Computed values

r2SCAN+rVV10 predicts that cubic ordered InAs₀.₈₇₅P₀.₁₂₅ (F4̄3m) has a bulk modulus of 61 GPa. r2SCAN meta-GGA predicts that tetragonal HgPt₄Pd₂Mg₅ (P4/mmm) has a net magnetic moment of 0.0 μB/atom. r2SCAN+rVV10 gives orthorhombic GaY₂S (Cmcm) a surface energy of the lowest termination of the easiest face of 0.91 J/m² and a work function of the lowest termination of the easiest face of 2.85 eV. r2SCAN meta-GGA predicts that the (112) surface of Ca2GaNbO6 (P21/c) has a surface energy of 1.4 J/m2. r2SCAN+rVV10 gives orthorhombic Ta₄GaKTe₄ (Immm) a volume of 27 Å³/atom. r2SCAN+U gives rhombohedral CoNi₃BaO₈ (R3̄m) (remark: the magnetic order is undecided) a net magnetic moment of 0.1 μB/atom. HSE06 hybrid DFT predicts that monoclinic ordered Hg₁₇CdO₁₉ (C2) has a volume of 18 Å³/atom. a search for surface states (r2SCAN) predicts that ZnBeS2 (Pmn21) has a computed part of the gap that surface states fill of 0.04 eV, a computed reach of filled surface states into the gap of 0.00 eV and a computed reach of empty surface states into the gap of 0.04 eV. r2SCAN meta-GGA predicts that interstitial H in IrGe (Pnma) has a binding energy of one added H atom of -0.46 eV, a volume that one added H atom takes up of 2.9 Å³ and a change of the cell's net moment with one H atom added of 0.00 μB. r2SCAN meta-GGA predicts that the (101̄7) surface of rhombohedral Zn₂Au₂Ag₃ (R3̄m) has a surface energy of 0.8 J/m2. revTPSS predicts that Ni3GaGe4Si (Imm2) has a formation energy of -0.3 eV/atom. r2SCAN meta-GGA gives triclinic SnAgF₆ (P1̄) a bulk modulus of 23 GPa.